First-principles data

Calculations on Ni<sub>7</sub>V [P-6m2, No. 187] with SevenNet-l3i5 (machine-learned potential) yield an elastic constant C44 of 59.04 GPa, a Poisson's ratio (Hill average) of 0.361, a longitudinal speed of sound in a polycrystal of 6.040 km/s, a transverse speed of sound in a polycrystal of 2.815 km/s and an elastic Debye temperature of 426.2 K.